Calculated properties

Cs₃PoSe (P6̄, no. 174), neutral vacant Po site (VPo) (site 2 of 2), vs. pure elements, 30 atoms/cell | DFT (r2SCAN) (remark: doubtful) | formation energy: 3.06 eV
zinc-blende AlP (F4̄3m, no. 216), Al-site Mo (MoAl), substitution level 1/27 | SCAN+rVV10 (remark: doubtful: it includes the strain energy of another functional's geometry) | ΔE_sub: 3.26 eV
TaCo₃ (I4/mmm, no. 139), (100)-oriented surface, 7.2 Å thick film | DFT (PBEsol) | electronic density of states near the Fermi level (within about 0.2 eV): 1.290 states/eV per atom | spin polarization near the Fermi level: -38.05 % | maximum spin magnetic moment on a single atom: 1.538 μB
Zn₅Te₂SSe₂ (P1, no. 1) | PET-MAD-S 1.6 (machine-learned potential) | mean atomic volume: 24.2 Å³ per atom
CrMn₂Ni (Fm3̄m, no. 225) | DFT (PBEsol) (remark: doubtful) | cell length a: 5.645 Å | mass density: 8.144 g/cm³ | average nearest-neighbor distance: 2.444 Å | shortest nearest-neighbor distance: 2.444 Å
B20 MnSi, (001)-oriented surface, 4.5 Å thick film | DFT (PBEsol) | surface energy σ: 2.43 J/m²
Na₂ZnSnS₄ (I4̄2m, no. 121) | DFT (PBEsol) | cell length a: 5.439 Å | c: 13.26 Å | mass density: 3.034 g/cm³ | average nearest-neighbor distance: 2.446 Å | mean nearest-neighbour (NN) distance of sodium for a coordination number of 4: 2.713 Å
Hf₃Zr₃NiBi₂ (P31m, no. 157), neutral vacant Hf site (VHf), vs. pure elements, 27 atoms/cell | DFT (r2SCAN) | formation energy: 2.83 eV
ZrBrCl (P2₁/m, no. 11), 2D form, number of layers: 1 | mBEEF (remark: doubtful: it includes the strain energy of another functional's geometry) | formation enthalpy: -1.63 eV atom⁻¹
MgGaAlO4 (C2/m), neutral Al-on-Ga antisite, 42-atom cell | hybrid DFT (HSE06) | calculated maximum bandgap in the neighbourhood of the Fermi energy: 5.737 eV | calculated HOMO-LUMO energy gap ΔEHL: 5.737 eV
VMoC (P3m1, no. 156), (112̄0)-oriented surface, 4.4 Å thick film | optB88-vdW | electronic density of states near the Fermi level (within about 0.2 eV): 1.052 states/eV per atom
Cu₂In₂Sb (C2/m, no. 12), (110)-oriented surface, 10.5 Å thick film | DFT (PBEsol) | surface energy σ: 0.37 J/m²
V₂CS (R3̄m, no. 166), neutral vacant vanadium site (Va_V), 28 atoms per supercell | hybrid DFT (HSE06) | electronic density of states near the Fermi level (within about 0.4 eV): 0.338 states/eV per atom
Ag3Pd2Sn (C2) | AM05 (remark: doubtful: it includes the strain energy of another functional's geometry) | mixing enthalpy with respect to R32 Pd₅Sn and R32 Ag₅Sn: -10.94 meV/atom
SrRu₂BGe₂ (P4/mmm, no. 123) | r2SCAN+SOC | electronic density of states near the Fermi level (within about 0.4 eV): 0.367 states/eV per atom
Ba₂ZnSn (P2₁/m, no. 11), (010)-oriented surface, 7.2 Å thick film | HISS (remark: doubtful: the gap is so narrow that the bands may be crossed or inverted) | calculated band-gap energy: 0.11 eV